Computed values

- monoclinic HfZrO4 (HZO) (#13): r²SCAN density 7.47 g/cm³, cohesive energy 7.64 eV/atom
- tetragonal LaYbAsTe (#123): r²SCAN+rVV10 density 7.15 g/cm³, energy above competing phases 53 meV/atom, cohesive energy 4.80 eV/atom, states at Fermi level 0.71 per eV per atom
- rhombohedral ScMgZrNb2Al5 (#166): GGA-PBEsol density 4.57 g/cm³, energy above competing phases 55 meV/atom, states at Fermi level 0.52 per eV per atom
- Ga(NH3)(NH2)F2 (Aem2): r²SCAN+rVV10 density 3.07 g/cm³, energy above competing phases 67 meV/atom, cohesive energy 3.71 eV/atom
- tetragonal Ba2ZnO2Te (#127): r²SCAN density 5.98 g/cm³, energy above competing phases 45 meV/atom, cohesive energy 4.41 eV/atom
- tetragonal VO2Cl (vanadium dioxide chloride) (#85): r²SCAN+rVV10 density 2.82 g/cm³, energy above competing phases 43 meV/atom, cohesive energy 5.11 eV/atom [measured: VO2Cl (phase not stated): density 2.29 g/cm³ (293 K, pycnometry)]
- orthorhombic Ca4TiN4 (#63): r²SCAN density 3.04 g/cm³, energy above competing phases 241 meV/atom, cohesive energy 4.69 eV/atom
- tetragonal CdZn2BeTe4 (#111): r²SCAN+rVV10 density 5.63 g/cm³, energy above competing phases 30 meV/atom, cohesive energy 2.81 eV/atom
- tetragonal InZr2N2 (#129): r²SCAN density 6.80 g/cm³, cohesive energy 6.12 eV/atom, states at Fermi level 0.265 per eV per atom
- trigonal FeCoPt7 (#149): r²SCAN density 18.60 g/cm³, energy above competing phases 33 meV/atom, cohesive energy 5.63 eV/atom, states at Fermi level 0.85 per eV per atom
- MnIrTe4 (P2/m): r²SCAN density 8.18 g/cm³, energy above competing phases 102 meV/atom, cohesive energy 3.54 eV/atom, states at Fermi level 0.49 per eV per atom
- cubic Nb3Ni6Al2 (#229): r²SCAN density 7.98 g/cm³, energy above competing phases 43 meV/atom, cohesive energy 5.30 eV/atom, states at Fermi level 0.82 per eV per atom
- hexagonal ThRu3 (#194): r²SCAN density 12.96 g/cm³, energy above competing phases 304 meV/atom, cohesive energy 6.17 eV/atom, states at Fermi level 1.17 per eV per atom
- cubic La3GaO6 (#206), nonmagnetic calculation: r²SCAN+rVV10 density 6.09 g/cm³, cohesive energy 6.39 eV/atom
- NaGeO(OH)3 (R-3): r²SCAN+rVV10 density 2.92 g/cm³, energy above competing phases 18 meV/atom, cohesive energy 4.13 eV/atom
- orthorhombic Ag5Nb8O24 (#16): r²SCAN density 5.91 g/cm³, cohesive energy 5.83 eV/atom, states at Fermi level 0.226 per eV per atom